Task: estimate the r2SCAN+rVV10 result for YSiTe3 (P-31m).
Answer: average electron effective mass 0.44 mₑ

Task: estimate the PBEsol result for ScAsO4 (P21/c).
Answer: average electron effective mass 0.51 mₑ

Q: What does r2SCAN give for InGaAl4SbAs5 (Cm)?
A: The average electron effective mass is 0.10 mₑ.

Q: What does r2SCAN-L give for Cd2ZnSeTe2 (Cm)?
A: The average electron effective mass is 0.09 mₑ.

Q: What does mBJ give for Ag2Ga2SeTe3 (C2)?
A: The average electron effective mass is 0.14 mₑ.

Task: estimate the TM result for Cs2Al2P2S (C2/m).
Answer: average electron effective mass 0.42 mₑ

Q: What does PBEsol give for Tl3In2I5 (C2/m) (remark: doubtful)?
A: The average electron effective mass is 0.26 mₑ.

Task: estimate the PBEsol result for NaAgIn2Te4 (I-42m) (remark: doubtful: the gap is so narrow that the bands may be inverted).
Answer: average electron effective mass 0.06 mₑ

Q: What does r2SCAN give for Cs3Ag2Cl3IBr (I-4m2)?
A: The average electron effective mass is 0.39 mₑ.

Task: estimate the OFR2 result for Cu2GeS3 (Cmc21).
Answer: average electron effective mass 0.12 mₑ

Task: estimate the HSE06 result for InBiO4 (Cmmm).
Answer: average electron effective mass 0.14 mₑ

Task: estimate the PBEsol result for NaLiMnI4 (I-4) (remark: doubtful).
Answer: average electron effective mass 6.88 mₑ